Mo(110), with half a layer of O in threefold hollows (2×1), etch step HF(g) → F (on 2 Mo) + H (on 1 O) (HF splitting its H-F bond, starting over Mo and O), A = 1.12 nm² per surface cell by r²SCAN+rVV10 -> F-H distance at the transition state (a bond that the reaction breaks) 1.11 Å, lower bound on the transition state's imaginary frequency 432 cm-1